| Compound | Space group | Theory | Result |
|---|---|---|---|
| Na3BaCa2BiSb2 | Amm2 | r²SCAN+rVV10 | energy separation ΔE to the next valence band 0.05 eV |
| Y4Pd3Ga16 intermetallic | P4/mmm, tetragonal | r2SCAN | ρλ product along the least favorable axis 51.4 ×10⁻¹⁶ Ω m² |
| Ag2CrTe4 (silver chromium telluride) | Imma, orthorhombic | r²SCAN+rVV10 | formation enthalpy -0.1 eV per atom |
| Zn2ScAsO6 | C2/c | r2SCAN | rigidity modulus 59.1 GPa; Young's modulus (Y) 158 GPa; transverse contraction ratio 0.34; ρ_calc 5.22 g/cm^3; bulk modulus 160 GPa; universal anisotropic index 1.8 |
| Ca3NpHf2N6 (calcium neptunium hafnium nitride) | C2/m, monoclinic | r2SCAN | number of 2p electrons per nitrogen atom in filled states 4.3; normalized first moment of the occupied N 2p projected density of states about EF -3.40 eV |
| BaCaN | R3m | r²SCAN+rVV10 | abs(CQ) for Ca 1.23 MHz; frequency of the uppermost Ca NQR line 0.264 MHz; Vzz at the N nucleus 0.87 ×10²¹ V/m²; N quadrupolar asymmetry parameter ηQ 0.00; abs(CQ) for N 0.429 MHz; frequency of the uppermost N NQR line 0.322 MHz |
| Ba2Pd5Au5 | Pmmm | r2SCAN | average interband dielectric loss factor ε″ over the 800–2500 nm band 18 |
| Sc5P3 | P63/mcm | r2SCAN | CIE 1976 lightness 66; a* value 8; CIELAB yellow-blue coordinate b* 2; CIELAB chroma C* 8 |
| CeFeGe3 (cerium iron germanide) | I4mm, tetragonal | r2SCAN | magnetisation μ0M 0.013 T; electron spin polarisation at εF -34 % |
| TaCo4Pd intermetallic | F-43m, cubic | r2SCAN | N(EF) 1.08 per eV per atom |
| Na3U2VS6 (sodium uranium vanadium sulfide) | C2/m, monoclinic | r2SCAN | formation enthalpy -1.6 eV per atom |
| YScIn2Te4 | P2/m | r²SCAN+rVV10 | imaginary dielectric function ε2 (interband only) at 0.5 eV 0.07; imaginary dielectric function ε2 (interband only) at 0.75 eV 0.16; imaginary dielectric function ε2 (interband only) at 1 eV 0.46; imaginary dielectric function ε2 (interband only) at 1.25 eV 1.3; imaginary dielectric function ε2 (interband only) at 1.5 eV 3.4; imaginary dielectric function ε2 (interband only) at 2 eV 5.6 |
| NiIrSbO6 | P4_2nm, tetragonal | r²SCAN+U | rigidity modulus 103 GPa; Young's modulus (Y) 267 GPa; transverse contraction ratio 0.29; ρ_calc 7.97 g/cm^3; bulk modulus 212 GPa; universal anisotropic index 1.5 |
| HfCo6Ga6 | Immm | r2SCAN | Vzz at the Hf nucleus -7.16 ×10²¹ V/m²; Hf quadrupolar asymmetry parameter ηQ 0.50; abs(CQ) for Hf 583 MHz; frequency of the uppermost Hf NQR line 122 MHz |
| Ca2CuAg3 intermetallic | Fmmm, orthorhombic | r2SCAN | width of the energy range where the principal components of Re ε differ in sign 0.28 eV; average interband dielectric loss factor ε″ over the 800–2500 nm band 13 |
| Sb2Te3 | P-3m1, trigonal | r²SCAN+rVV10 | mean Sb Bader volume 25.5 Å³; mean Te Bader volume 38.6 Å³ |
| Fe2AlO4 (iron aluminum oxide) | I-4m2, tetragonal | r²SCAN+U | splitting between the top valence band and the next same-spin band 0.00 eV |
| Sc7Ru3 | C2/m | r2SCAN | ħω_p 2.26 eV; rms band velocity at the Fermi level 2.13 ×10⁵ m/s; resistivity–mean free path product (ρλ) 22.7 ×10⁻¹⁶ Ω m²; minimum unscreened plasma frequency 1.94 eV; largest intraband plasma frequency 2.65 eV; ρλ product along the best axis 17.3 ×10⁻¹⁶ Ω m² |
| La2Rh5Cu2Sb (lanthanum rhodium copper antimonide) | P4/mbm, tetragonal | r2SCAN | spectral reflectance R(λ) at 450 nm 48 %; spectral reflectance R(λ) at 550 nm 52 %; spectral reflectance R(λ) at 633 nm 51 %; spectral reflectance R(λ) at 650 nm 52 % |
| Sb2TeS2 | C2/m, monoclinic | r²SCAN+rVV10 | closest Sb–S contact distance 2.49 angstrom; closest Sb–Te contact distance 2.80 angstrom |
| Li2MnPtO6 (lithium manganese platinum oxide) | C2, monoclinic | HSE06 | calculated band gap 0.9 eV |
| Sc8FeCu2 | C2/m | r2SCAN | net magnetization 0.0 μ_B/atom |
| K2LiSrCl5 | Cmc21 | r²SCAN+rVV10 | formation enthalpy -2.4 eV per atom |
| LiCe4Ge4 (lithium cerium germanide) | Pnma, orthorhombic | r2SCAN | N(EF) 0.40 per eV per atom |
| LaPd4P2 (lanthanum palladium phosphide) | P4_2/mnm, tetragonal | r2SCAN | real part of the relative permittivity at 633 nm -0.60; imaginary relative permittivity (2nk) at 633 nm 14 |
| SbP5 | P2_1/m, monoclinic | r2SCAN | imaginary dielectric function ε2 (interband only) at 0.5 eV 1.9; imaginary dielectric function ε2 (interband only) at 0.75 eV 3.4; imaginary dielectric function ε2 (interband only) at 1 eV 4.4; imaginary dielectric function ε2 (interband only) at 1.25 eV 8.1; imaginary dielectric function ε2 (interband only) at 1.5 eV 14; imaginary dielectric function ε2 (interband only) at 2 eV 21 |
| La5PtTe4 (lanthanum platinum telluride) | I4/mmm, tetragonal | r²SCAN+rVV10 | CIE 1976 lightness 51; a* value 6; CIELAB yellow-blue coordinate b* -9; CIELAB chroma C* 11 |
| YTa2Ru3 intermetallic | P4/mmm, tetragonal | r2SCAN | density of states at the Fermi energy including spin-orbit interaction 0.30 per eV per atom; cohesive energy Ec including the spin-orbit interaction 6.70 eV per atom |
| LaPdZn4 | Pmma | r2SCAN | imaginary dielectric function ε2 (interband only) at 0.5 eV 84; imaginary dielectric function ε2 (interband only) at 0.75 eV 56; imaginary dielectric function ε2 (interband only) at 1 eV 34; imaginary dielectric function ε2 (interband only) at 1.25 eV 25; imaginary dielectric function ε2 (interband only) at 1.5 eV 20; imaginary dielectric function ε2 (interband only) at 2 eV 19 |
| MnRh5Se8 (manganese rhodium selenide) | F-43m, cubic | r2SCAN | rigidity modulus 34.3 GPa; Young's modulus (Y) 91.8 GPa; transverse contraction ratio 0.34; ρ_calc 7.04 g/cm^3; bulk modulus 93.5 GPa; universal anisotropic index 0.01 |
| Sc3Al3C2O5 | P63/mmc | r2SCAN | distance to the convex hull 20 meV/atom; atomisation energy per atom 6.57 eV per atom; ρ_calc 3.68 g/cm^3 |
| CdNi2AsO6 | P1, triclinic | r²SCAN+U shifted to the HSE06 gap | refractive index in the long-wavelength limit 2.36; optical permittivity ε_opt 5.57; refractive index at 589 nm 3.22; long-wavelength refractive-index anisotropy 0.435; optical anisotropy Δn (589 nm) 1.452; direct absorption edge (α = 1 μm⁻¹) 2.09 eV |